Simulation summary

| crystal | symmetry | case | functional | remark | result |
|---|---|---|---|---|---|
| monoclinic zirconia | P21/c | Ga–Cl defect pair (GaZr–ClO), charge -1, spin 1/2, on the O site with 3 Zr at a mean 2.09 Å, about C1 symmetry, nucleus: Cl with 1 Ga at 2.34 Å and 2 Zr at 2.51 to 2.54 Å, part of the defect, 2.51 Å from the atom with the most spin | r2SCAN on HSE06 geometries | this charge is never the stable one | quadrupole coupling eQVzz/h of ³⁵Cl -16.5 MHz; net spin on the atom (in its Voronoi cell) 0.010 electrons |
| 4H-silicon carbide | - | F–Cl defect pair (F_i–Cl_C), 4H polytype, charge -1, spin 1/2, on the hexagonal site of C, about C1 symmetry, nucleus: Cl with 3 Si at 2.03 to 2.53 Å and 1 F at 2.20 Å, part of the defect, 2.53 Å from the atom with the most spin | DD-PBE0 on HSE06 geometries | the sign means little, as η is near 1 | quadrupole coupling eQVzz/h of ³⁵Cl 14.7 MHz |
| beta-gallium oxide | C2/m | Cl–Ca defect pair (ClO–CaGa), charge +2, spin 1, on the Ga site with 4 O at a mean 1.84 Å and the O site with 3 Ga at a mean 1.91 Å, about C1 symmetry, nucleus: Cl with 2 Ga at 2.36 Å and 1 Ca at 2.60 Å, part of the defect, 3.13 Å from the atom with the most spin | PBEsol on HSE06 geometries | - | quadrupole coupling eQVzz/h of ³⁵Cl 15.2 MHz; net spin on the atom (in its Voronoi cell) 0.010 electrons |